First-principles data

Zn2PbTe4 [Fmm2]
functional: DFT (r2SCAN)
mean atomic volume: 32.6 Å^3/atom